Simulation summary

crystal  symmetry  method  plasma frequency [eV]  rms Fermi velocity [×10⁵ m/s]  resistivity times mean free path [×10⁻¹⁶ Ω m²]  lowest plasma frequency [eV]  highest plasma frequency [eV]  resistivity times mean free path along best axis [×10⁻¹⁶ Ω m²]
ZnPt6Ca2B  R-3m  DFT-r2SCAN  3.98  5.82  18.4  3.39  4.25  16.3
Cu2TaGe  P4/mmm  DFT-r2SCAN  4.77  6.06  13.6  3.75  5.20  11.4
ScZr  Pmmn  DFT-r2SCAN  3.27  2.69  13.4  2.83  3.64  10.9
Zr3Sc2C4  C2/m  DFT-r2SCAN  2.73  3.95  28.5  2.07  3.17  23.7
NbAs (niobium arsenide)  P-6m2  DFT-r2SCAN  1.99  3.87  53.2  1.69  2.48  37.1
Hf4Se  I-42d  DFT-r2SCAN  1.44  2.40  67.1  1.21  1.82  47.7
Ga3CuNi12  P4/mmm  DFT-r2SCAN  3.75  3.08  12.9  3.28  3.97  11.4
In2Ni9Ti  P4/mmm  DFT-r2SCAN  2.94  2.15  16.1  2.63  3.08  14.9